With HSE06 hybrid DFT, we obtain for Zr2TiSi3O12 (P2) (remark: doubtful: it includes the strain energy of another functional's geometry) a ΔH_mix relative to TiSiO4 (P2) and ZrSiO4 (P2) of -8.652 meV/atom.